aqueous reaction HF + H16GeO2Si9 (SMILES O[Si]1(O)[SiH]2[SiH2][SiH]3[SiH2][SiH]([SiH2]2)[SiH2][GeH]1[SiH2]3) → H17FGeO2Si9 (SMILES O[Si](O)(F)[SiH]1[SiH2][SiH]2[SiH2][GeH2][SiH2][SiH]([SiH2]2)[SiH2]1), 1 molar in pure water, molecules treated as undissociated, explicit solvent omitted / PBE0-D3(BJ)/SMD//B3LYP-D4 (remark: checked against only a few measurements; the continuum hydrates HF too weakly) / free energy of reaction ΔG$_{r}$ (T = 25 °C): -77.3 kJ/mol
sinoite (disilicon dinitride oxide), Bi-for-Si substitution (Bi$_{\mathrm{Si}}$), charge -2, spin 1/2, about C1 symmetry, nucleus: N with 2 Si at 1.67 to 1.68 Å and 1 Bi at 2.24 Å, 2.24 Å from the atom with the most spin / HSE06 hybrid DFT (remark: this charge is never the stable one) / ¹⁴N principal hyperfine coupling constant (smallest in magnitude): 6.33 MHz / ¹⁴N A-tensor eigenvalue of intermediate magnitude: 7.00 MHz / largest-magnitude principal component of the nitrogen-14 hyperfine interaction: 11.7 MHz / core-polarization contribution to the ¹⁴N isotropic hyperfine coupling constant: -1.03 MHz
amorphous Ga-Zn-O with Ga:Zn = 2:1, O atom (bonded to 2 Ga and 1 Zn; 2.87 Å from the defect) at an O vacancy with one H 2.5 Å away (charge -1; as H on metal; the missing O was bonded to 2 Ga and 2 Zn; the metals nearest to the vacant site are Zn at 1.6 Å, Ga at 2.1 Å, Ga at 2.2 Å, Zn at 2.4 Å and Ga at 3.6 Å) / LAK on r2SCAN geometries (remark: such values missed their lab check; a learned potential made the glass; metals trap two of the electrons) / nuclear quadrupole coupling constant C_Q of ¹⁷O: 3.91 MHz
adsorbed OH on Mo(110) with preadsorbed N(CH$_{3}$)$_{2}$ at 2.7 per nm², supercell area of 1.12 nm² / rev-vdW-DF2 / minimum bond length from adsorbed-species oxygen to surface molybdenum: 2.15 Å / adsorbate O–H bond length: 0.97 Å
amorphous Ga-Zn oxide (Ga:Zn = 5:1), O atom (neighbours Ga at 1.84 Å (which has 5 O), Ga at 1.85 Å (3 O), Zn at 2.04 Å (5 O); 3.39 Å from the defect) at an O vacancy with two H 2.3 and 2.4 Å away (charge +1; as H2; the missing O was bonded to 3 Ga; the metals nearest to the vacant site are Ga at 1.7 Å, Ga at 2.6 Å, Ga at 2.8 Å, Ga at 2.9 Å and Ga at 3.4 Å) / HSE06 on r2SCAN geometries (remark: a learned potential made the glass; this form is never the stable one in HSE06) / integrated s spin density within the atom's PAW sphere: 0.008 electrons / p-projected spin density integrated over the atomic PAW sphere: 0.061 electrons
monoclinic zirconium oxide, complex of a Si-for-Zr substitution and a C-for-O substitution (Si$_{\mathrm{Zr}}$–C$_{\mathrm{O}}$), most favourable atomic arrangement for each defect charge / r2SCAN meta-GGA (remark: its two charges lie on unlike sites or axes; not checked against measurements) / (2+/2-) defect level above the top of the valence band: 2.67 eV / shift per unit pressure of the (+2/-2) defect level measured from the valence band edge, E$_{T}$ − E$_{V}$: 24 meV/GPa / pressure coefficient of the (+2/-2) transition level relative to the conduction band, as depth below the CBM: -23 meV/GPa
amorphous InGaZnO$_{4}$ generated with a cooling rate of 3 K/ps, O atom (neighbours Ga at 1.95 Å (which has 4 O), Ga at 2.00 Å (4 O), In at 2.07 Å (4 O), Zn at 2.11 Å (5 O); 2.44 Å from the defect) at an O vacancy (charge +2; the missing O was bonded to 2 In, 1 Ga and 1 Zn; nearest metals Zn at 2.0 Å, In at 2.4 Å, Ga at 2.6 Å, In at 2.8 Å and Zn at 3.2 Å) / r2SCAN with half a core hole (remark: such values missed their lab check; a learned potential made the glass) / O K-edge NEXAFS onset shift referenced to the same atom without the defect: 0.50 eV / O K-edge NEXAFS centroid shift referenced to the same atom without the defect: 0.01 eV
ZrSiO4 [I41/amd], Ce on Si's site / DD-RSH-CAM (remark: less sure for a partly filled d or f shell; a charge may not be stable; the carriers may be the host's own; not checked against measurements) / (2+/+) defect level above the top of the valence band: 2.22 eV / (2+/+) defect level below the bottom of the conduction band: 5.78 eV / (-/2-) defect level above the top of the valence band: 7.29 eV / (-/2-) defect level below the bottom of the conduction band: 0.71 eV / (2-/3-) defect level above the top of the valence band: 7.40 eV / (2-/3-) defect level below the bottom of the conduction band: 0.60 eV
AlN (0001) surface, H-covered, reaction N2H4(g) + H* → N2H3* + H2(g) (exchange with a surface group; the molecule's H atom bonds to the surface group's H atom, and the rest of the molecule stays on the surface) at a surface Al atom, 0.75 ML H (per top-layer atom), cell area 1.00 nm² / r2SCAN+rVV10 / ZPE correction to the activation energy relative to the adsorbed state: -0.11 eV / zero-point energy correction to the transition-state energy relative to the separated reactants: 0.02 eV
Si(CH$_{3}$)$_{2}$(CHCH$_{2}$) adsorbed on η2-CuAl(001) terminated by Al and Cu (axes b < c < a) / r2SCAN+rVV10//rev-vdW-DF2 (remark: the same calculation in rev-vdW-DF2 missed its lab check) / energy of formation from CH$_{4}$(g), SiH$_{4}$(g) and H$_{2}$(g): 1.68 eV
the gas-phase protolysis MoOCl3 + CH3CH(CH3)OH → MoO(CH3CH(CH3)O)Cl2 + HCl / transition-state theory with Eckart tunneling on ωB97M-V//ωB97X-D3(BJ) (remark: this method missed its lab check on rates; overstated, as the saddle lies below the reactants) / log10 k at 100 °C (high-pressure limit, k in cm³ molecule⁻¹ s⁻¹): -13.0 / log10 k at 200 °C (high-pressure limit, k in cm³ molecule⁻¹ s⁻¹): -13.6 / log10 k at 300 °C (high-pressure limit, k in cm³ molecule⁻¹ s⁻¹): -14.0 / log10 k at 400 °C (high-pressure limit, k in cm³ molecule⁻¹ s⁻¹): -14.3
Al$_{3}$Pt$_{2}$ [P$\bar{3}$m1], unsupported nanowire of diameter 0.75 nm with its axis along [10$\bar{1}$0], made, 20-atom Al$_{12}$Pt$_{8}$ repeat unit / PBEsol + non-self-consistent spin-orbit coupling on rescaled r2SCAN geometries (remark: partly reconstructed from the ideal cut; a lower structure may have been missed) / N(E$_{F}$) (with broadening, E$_{F}$ within the gap): 0.383 states/(eV atom)